First-principles data

Ge3≡Ge• dangling bond near the GeO2/Ge(110) interface, 0.9 Å from interface 1 on the Ge side; HSE06 (remark: one site in one model; this method failed its lab check on Si and SiC); 0/-1 CTL with respect to the VBM of Ge 0.11 eV
H interstitial close to the Ge(001)/HfO2 interface, 0.2 Å into the Ge from interface 1, the upper (001) face of Ge against HfO2, bonded to 1 O at charge +1, bonded to 1 O at charge -1; TASK (remark: one site in one model; one charge is only metastable; includes a wider rearrangement of the stack; the H stays a proton, with its electrons on the stack's own atoms; the same calculation in HSE06 missed its lab check); +1/-1 CTL with respect to the VBM of Ge 1.13 eV
V_O near the Al2O3/Ge(001) interface, in a-Al2O3 at a distance of 6.0 Å from interface 1, where the upper Ge(001) surface meets Al2O3, at a position bonded to 3 Al; HISS (remark: one site in one model; one charge is only metastable; includes a wider rearrangement of the stack; the same calculation in HSE06 missed its lab check); +1/0 CTL with respect to the VBM of Ge 1.62 eV
interface-near V_Ge in pseudomorphically strained Ge on Si(001), Δz = 2.2 Å into Ge from interface 1, site with coordination 4 (all Ge); TASK (remark: one site in one model; one charge is only metastable; the same calculation in HSE06 missed its lab check); 0/-1 CTL with respect to the VBM of Ge -0.08 eV